{"formula": "SnCuO₂", "case": "isolated sheet, -1.2% uniaxial strain in its plane, at right angles to a shortest lattice vector", "xc": "revPBE+D3(BJ)+U", "calculated E_gap [eV]": 0.00}